With r2SCAN, we obtain for W5SiB2 (I4/mcm) a unscreened plasma energy of free electrons of 5.19 eV, a least unscreened plasma energy over polarisations of 5.12 eV, a plasmonic quality −ε1/ε2 at 633 nm of 0.70, a sunlight absorbed by an opaque piece of 30 %, a daylight through a 10 nm film of 26 % and a width of hyperbolic range of 0.00 eV.
With r2SCAN, we obtain for Li4Y3ScS8 (R-3m) a nearest neighbours (Sc–S) of 2.63 Å, a nearest neighbours (Li–S) of 2.69 Å and a nearest neighbours (Y–S) of 2.71 Å.
Calculations on KHS4 (No. 2) with r2SCAN+rVV10 yield a distance to the next valence band of 0.31 eV.
Calculations on ThGaAl (P-6m2) with r2SCAN yield a formation energy of -0.65 eV/atom.